DFT results

r2SCAN+rVV10 run on BCl₃ adsorbate on a clean RuAl(110) substrate, non-dissociative adsorption, θ = 1.00 nm⁻² (remark: this method missed its lab check; at best metastable, as a reacted form is lower in r2SCAN+rVV10) finished: binding energy to the surface (negative if bound) = -0.85 eV
rev-vdW-DF2 run on HI* on mixed Ru/Si-terminated RuSi(110) (CsCl structure) (remark: this method missed its lab check) finished: ΔE_ads (negative for stable adsorption) = -0.56 eV
r2SCAN+rVV10 run on ClF₃ adsorbed on the α-cristobalite SiO₂ (101) surface (4.9 single silanols nm⁻²), non-dissociative adsorption, θ = 0.61 nm⁻² (remark: this method missed its lab check; at best metastable, as a reacted form is lower in r2SCAN+rVV10) finished: binding energy to the surface (negative if bound) = -0.70 eV
RPBE-D3//r2SCAN+rVV10 run on EtSH adsorbed on Si(100)-(2×1), with one F on each dimer atom, non-dissociative adsorption, θ = 0.85 nm⁻² (remark: not checked against measurements) finished: binding energy to the surface (negative if bound) = -0.34 eV
r2SCAN+rVV10 run on NEt3 adsorbed on bare Mo(110), non-dissociative adsorption, θ = 0.89 nm⁻² (remark: this method missed its lab check) finished: binding energy to the surface (negative if bound) = -1.36 eV
ωB97M-V//r2SCAN+rVV10 run on atomic H adsorbed on Si0.5Ge0.5(100), with OH on each dimer's Si and H on its Ge, on alternate sides of the row, θ = 0.82 nm⁻² (remark: not checked against measurements; one random arrangement of the alloy; a bond of the surface opens) finished: binding energy to the surface (negative if bound) = -1.56 eV, adsorption energy using one-half the total energy of free H₂ as the zero = 0.80 eV
rev-vdW-DF2 run on Cu(dmap)2 adsorbed on Al-terminated θ-CuAl2(001) precovered with 5.5 CH3 per nm², 1.83 nm² cell, dmap: 1-dimethylamino-2-propoxide (remark: this method missed its lab check on clean surfaces; the surface itself rearranges; the layer rearranges into a higher form than its reference, and a lower one may exist) finished: ΔE_ads (negative for stable adsorption) = -3.63 eV
r2SCAN+rVV10//rev-vdW-DF2 run on HF adsorbed on the NiSi (010) facet terminated by nickel and silicon (b axis shortest, c axis longest) (remark: the same calculation in rev-vdW-DF2 missed its lab check) finished: ΔE_ads (negative for stable adsorption) = -0.28 eV
RPBE//rev-vdW-DF2 run on Al(CH3CH(CH3)O)(N(CH3)2)2 adsorbed on Al-terminated Al3Ti(110) (remark: the same calculation in rev-vdW-DF2 missed its lab check) finished: ΔE_ads (negative for stable adsorption) = -1.10 eV, E_form (ref. Al(s), CH₄(g), H₂O(g), NH₃(g), H₂(g)) = 5.22 eV
HSE06-D3//r2SCAN+rVV10 run on atomic H adsorbed on fluorinated monoclinic HfO2(-111), with 18.3 F per nm², θ = 0.76 nm⁻² (remark: not checked against measurements; the surface is metastable, as it has a lower form; a bond of the surface opens) finished: binding energy to the surface (negative if bound) = -0.68 eV, adsorption energy using one-half the total energy of free H₂ as the zero = 1.59 eV
ωB97M-V//r2SCAN+rVV10 run on single chlorine atom adsorbed on the clean β-Si₃N₄(10-10) surface, θ = 0.76 nm⁻² (remark: not checked against measurements) finished: binding energy to the surface (negative if bound) = -4.06 eV, adsorption energy using one-half the total energy of free Cl₂ as the zero = -2.81 eV
rev-vdW-DF2 run on HF on an otherwise clean Cu(110) surface, non-dissociative adsorption, θ = 0.93 nm⁻² (remark: the same calculation in r2SCAN+rVV10 missed its lab check) finished: binding energy to the surface (negative if bound) = -0.24 eV
rev-vdW-DF2 run on HF over Ir(111) partly covered by a (2×2) O adlayer of one-quarter monolayer in fcc threefold hollows, non-dissociative adsorption, θ = 0.98 nm⁻² (remark: not checked against measurements; at best metastable, as a reacted form is lower in r2SCAN+rVV10) finished: binding energy to the surface (negative if bound) = -0.26 eV
rev-vdW-DF2//r2SCAN+rVV10 run on SiH3(NMe2) adsorbed on hydroxylated wurtzite ZnO(0001), with 5.6 bridging OH per nm², non-dissociative adsorption, θ = 0.92 nm⁻² (remark: not checked against measurements; the slab has an unscreened polarization field; a bond of the surface opens) finished: binding energy to the surface (negative if bound) = -1.49 eV
RPBE//rev-vdW-DF2 run on BF₃(ads) on W(110) (remark: the same calculation in rev-vdW-DF2 missed its lab check) finished: ΔE_ads (negative for stable adsorption) = 0.07 eV, formation energy relative to HF(g), BH₃(g) and H₂(g) = -3.73 eV
ωB97M-V//r2SCAN+rVV10 run on trisilylamine adsorbed on hydroxylated rutile SnO2(110), with 4.7 terminal OH and 4.7 bridging OH per nm², non-dissociative adsorption, θ = 0.78 nm⁻² (remark: not checked against measurements; depends on the slab's thickness; at best metastable, as a reacted form is lower in r2SCAN+rVV10) finished: binding energy to the surface (negative if bound) = -0.60 eV